At the revPBE level, orthorhombic MoCoSi(1 0 0) surface (Pnma, #62) (12.1 Å film) shows an E_vac − EF of 4.68 eV.